First-principles data

ωB97M-V/SMD//B3LYP-D4 run on aqueous-phase reaction between HCl and Zr(OH)₃(OHf(OH)₃) producing HfCl(OH)₃ and Zr(OH)₄, undissociated species, c = 1 mol/L, pure H2O as implicit solvent only (remark: checked against only a few measurements) finished: ΔrG(25 °C) = -38.4 kJ mol⁻¹, ΔE_elec of reaction = -22.0 kJ mol⁻¹
LC-ωPBE-D3(BJ)/SMD//B3LYP-D4 run on reaction H₂O + Ge(GeH₃)₄ → GeH₄ + Ge(OH)(GeH₃)₃ in aqueous solution, undissociated species, c = 1 mol/L, pure H2O as implicit solvent only (remark: checked against only a few measurements) finished: ΔrG(25 °C) = 29.0 kJ mol⁻¹
DLPNO-CCSD(T)/CBS//B3LYP-D4 plus ωB97M-V/SMD solvation run on reaction Si(OH)₃(CH₃) + H₂O₂ → Si(OH)₃(OCH₃) + H₂O in aqueous solution, undissociated species, c = 1 mol/L, pure H2O as implicit solvent only (remark: checked against only a few measurements) finished: ΔrG(25 °C) = -336.1 kJ mol⁻¹
ωB97M-V/C-PCM//B3LYP-D4 run on reaction H₂O₂ + SiH₂(OH)(SiH₂F) → H₂O + SiH₂(OH)(OSiH₂F) in aqueous solution, undissociated species, c = 1 mol/L, pure H2O as implicit solvent only (remark: checked against only a few measurements) finished: ΔrG(25 °C) = -572.8 kJ mol⁻¹
ωB97M-V/SMD//B3LYP-D4 run on reaction H₂O₂ + SiH₂(GeH₃)₂ → H₂O + SiH₂(GeH₃)(OGeH₃) in aqueous solution, undissociated species, c = 1 mol/L, pure H2O as implicit solvent only (remark: checked against only a few measurements) finished: ΔrG(25 °C) = -418.2 kJ mol⁻¹, ΔE_elec of reaction = -431.8 kJ mol⁻¹
r2SCAN-D4/SMD//B3LYP-D4 run on conversion of [B(OH)₃(OOH)]⁻ and H₂O₂ to [B(OH)₂(OOH)₂]⁻ and H₂O in water, undissociated species, c = 1 mol/L, pure H2O as implicit solvent only (remark: checked against only a few measurements) finished: ΔrG(25 °C) = -13.8 kJ mol⁻¹
ωB97M-V/C-PCM//B3LYP-D4 run on reaction of Si(OH)(CH₃)₂(OSi(OH)₃) with HF in water to form SiF(OH)(CH₃)₂ and Si(OH)₄, undissociated species, c = 1 mol/L, pure H2O as implicit solvent only (remark: checked against only a few measurements) finished: ΔrG(25 °C) = -36.4 kJ mol⁻¹
DLPNO-CCSD(T)/CBS//B3LYP-D4 plus ωB97M-V/SMD solvation run on aqueous reaction Si(OCH3)3(CH=CH2) + H2O → Si(OH)(OCH3)2(CH=CH2) + CH3OH, undissociated species, c = 1 mol/L, pure H2O as implicit solvent only (remark: checked against only a few measurements) finished: ΔrG(25 °C) = -7.7 kJ mol⁻¹